First-principles data

formula; symmetry; system; method; result
Zr₃Ti₃NbN₇; Cm; carbon-for-nitrogen substitution (site 1 of 7), 1 in every 21 substituted; r2SCAN+rVV10; electronic density of states near the Fermi level (within about 0.4 eV) 0.375 states/eV per atom
MgYCu; P6̄2m; lutetium-for-yttrium substitution, with 11.1% lutetium; DFT (PBEsol); electronic density of states near the Fermi level (within about 0.4 eV) 0.842 states/eV per atom
Y3IrNi2Al3; P-62m; -; DFT-LDA; electronic density of states near the Fermi level (within about 0.4 eV) 0.788 states/eV per atom
hexagonal VB₂; -; cobalt-for-vanadium substitution, 1 in every 8 substituted; DFT (PBEsol); "electronic density of states near the Fermi level (within about 0.4 eV) 0.436 states/eV per atom; DOS spin polarization near EF -2.17 %; net spin magnetization integrated over the cell 1.995 Bohr magnetons; maximum site-projected spin moment 0.911 Bohr magnetons"
UReB4; Cmmm; Nb substituting for U, 1 in 4; TASK; electronic density of states near the Fermi level (within about 0.4 eV) 0.520 states/eV per atom
PdZn₃; I4/mmm; neutral missing palladium atom, 36 atoms/cell; optPBE-vdW; electronic density of states near the Fermi level (within about 0.4 eV) 0.243 states/eV per atom
TaNb₂W₄Mo; Pmmm; vanadium-for-niobium substitution, 1 in every 8 substituted; HSE06 hybrid DFT; electronic density of states near the Fermi level (within about 0.4 eV) 0.444 states/eV per atom
BaCaCuO₃; P1̄; rubidium-for-barium substitution, 1 in every 6 substituted; HSE06 hybrid DFT; electronic density of states near the Fermi level (within about 0.4 eV) 0.080 states/eV per atom
Hf₂CoNiSi₂; R3m; neutral missing cobalt atom, 24 atoms/cell; DFT-LDA; "electronic density of states near the Fermi level (within about 0.4 eV) 0.796 states/eV per atom; net spin magnetization integrated over the cell 0.001 Bohr magnetons; maximum site-projected spin moment 0.000 Bohr magnetons"
Zr₃Cu₄Ge₂; P31m; -; LAK; electronic density of states near the Fermi level (within about 0.4 eV) 0.345 states/eV per atom
MgTaRuCo; F4̄3m; -; MS0; electronic density of states near the Fermi level (within about 0.4 eV) 0.256 states/eV per atom
WC-type RuB; -; zinc-for-ruthenium substitution, with 25% zinc; HSE06 hybrid DFT; electronic density of states near the Fermi level (within about 0.4 eV) 0.141 states/eV per atom